Simulation summary

NbPdGe (niobium palladium germanide) in I4/mmm, #139 by vdW-DF-cx → density of states within about 0.2 eV of the Fermi level 0.533 states/eV per atom
SrAuIn2Ge (strontium gold indium germanide) in I4mm, #107, uniaxial strain ∥ [110]: +1%, transverse dimensions constant by HSE03 → density of states within about 0.2 eV of the Fermi level 0.236 states/eV per atom, energy relative to the unstrained cell 0.694 meV/atom, uniaxial stress, positive in tension 0.891 GPa